Computed values

low-density a-InGaZnO4 model with ρ = 5.24 g·cm⁻³, O atom (of a hydroxyl; neighbours Zn at 1.95 Å (which has 4 O), In at 2.19 Å (6 O); H at 0.963 Å; 0.96 Å from the defect) at interstitial H (charge -1; as a hydroxyl; nearest metals Zn at 2.5 Å, Ga at 2.7 Å, In at 2.9 Å, Ga at 3.3 Å and Ga at 3.6 Å); LAK ΔSCF on r²SCAN geometries (remark: a learned potential made the glass; metals trap two of the electrons, and in HSE06 such forms are almost never as stable as charge +1; includes a lasting rearrangement of the glass; without the cell's charged background, about 0.2 eV higher per unit of positive charge); core-level O 1s binding-energy shift (relative to its element's mean in the defect-free film) 1.02 eV
adsorbate-free Ru(0001), O atom (in C9H10O3Ru; bonded to C, and to Ru of the surface) of reacted tricarbonyl(2,3-dimethylbutadiene)ruthenium (split into C8H10O2Ru (on Ru) and CO (on Ru)), coverage 0.99 per nm²; PBEsol ΔSCF on r²SCAN+rVV10 geometries (remark: not checked against measurements; other products may be lower); core-level O 1s binding-energy shift (relative to O bonded to C in gaseous Ru(dmbd)(CO)3, after adding the adsorbate-free surface's work function) -3.23 eV
o-HfO2(100) on a-SiO2, O atom (bonded to 2 Si at 1.60 to 1.61 Å with an angle of 151°; 5.5 Å from the defect's centre; 3.6 Å into the amorphous SiO2 from the interface) at interstitial O (charge 0; 6.2 Å into the amorphous SiO2 from the interface) in a stack; r²SCAN ΔSCF on HSE06 geometries (remark: atoms' shifts narrowly missed their lab check; one small model of the interface); core-level O 1s binding-energy shift (relative to the same atom without the defect) 0.01 eV
adsorbate-free Mo(110), O atom (bonded to 3 Mo of the surface) of reacted N2O (split into N2 (on Mo) and O (on Mo)), coverage 0.89 per nm²; RPBE ΔSCF on r²SCAN+rVV10 geometries (remark: not checked against measurements; other products may be lower); core-level O 1s binding-energy shift (relative to O bonded to N in gaseous N2O, after adding the adsorbate-free surface's work function) -6.91 eV